ordered Mg₀.₅Cd₀.₂₅Zn₀.₂₅Se [I-42m] was studied in a fit to the RPA's screening (on r²SCAN's bands), where its inverse range of the dielectric screening equals 1.17 Å⁻¹.